Computed values

tetragonal MoSi₂W₅ (#115) by MS2 → volume 14.5 A^3/atom
rhombohedral Hf₃N₈V₃Zr₂ (#160), O dopant on a N site (O_N) (site 5 of 8), dopant: O, 12.5% by PBEsol+DMFT → highest long-lived on-site d-electron moment in the paramagnetic (PM) phase 1.843 Bohr magnetons, maximum short-time (τ = 0) d-shell moment 2.382 Bohr magnetons
Cu₄Ni, thin film exposing the (110) face, thickness ≈ 8 Å, indexed as {210} in the underlying cubic cell, Ru substituted for the outermost Cu by vdW-DF-cx → work function Φ 4.07 eV
(101̄0) hexagonal AlBaCu₂ surface (#194), d_slab = 3.7 Å by PBEsol → theoretical band gap Eg 0.00 eV
cubic GeSbV₆ (#200), neutral Sb antisite on the Ge site (Sb_Ge), periodic cell with 32 atoms by r2SCAN → density of states within about 0.4 eV of the Fermi energy 0.966 states/eV per atom
TiCu2Al (Fm-3m), Ru substituting for Ti, 1 in 8 by r2SCAN → substitutional energy 1.83 eV
trigonal NbS₂Se₂Sn (#164), Fe dopant on a Sn site (FeSn), 1/4 substitution by optB88-vdW (remark: doubtful) → spin polarization near the Fermi level -28.24 %, net spin magnetic moment per cell 1.311 Bohr magnetons
orthorhombic BeTe₂Zn (#26), neutral Zn antisite on the Te site (ZnTe) (site 1 of 2), periodic cell with 32 atoms by HSE06 → theoretical widest band gap in the vicinity of the Fermi level 1.037 eV, theoretical E_gap (HOMO-LUMO) 1.037 eV, net spin magnetic moment per cell 2 Bohr magnetons